{"compound": "Co3Ga intermetallic", "space_group": "No. 225", "method": "LDA (VWN)", "density of states within about 0.2 eV of the Fermi energy [states/eV per atom]": 1.361, "average electron speed at the Fermi level [10⁵ m/s]": 1.989, "spin polarization ratio near the Fermi energy [%]": -66.11, "maximum local spin moment [μ_B]": 1.658}